Computed values

Calculations on the reaction Ru(EtCp)(dmpd)* → Ru(EtCp)* + dmpd* on Ru(0001) precovered with 10.1 H per nm² (1.59 nm² cell, dmpd: 2,4-dimethylpentadienyl) with r²SCAN+rVV10//rev-vdW-DF2 (remark: the same calculation in rev-vdW-DF2 missed its lab check on clean surfaces' barriers; the search may have missed a lower arrangement of the layer; only an estimate, as no saddle converged; further bonds break past the saddle) yield an E_TS − E_IS, with the adsorbed reactant as initial state of 0.63 eV.